- CCH2CH2CH(O)CHC adsorbate on W(110): rev-vdW-DF2 shortest bond from adsorbate C to surface W 2.04 Å, shortest bond from adsorbate O to surface W 2.09 Å, shortest bond from adsorbate H to surface W 2.12 Å, longest C-C bond length within the adsorbate 1.54 Å, C-O bond length within the adsorbate 1.45 Å, C-H bond length within the adsorbate 1.16 Å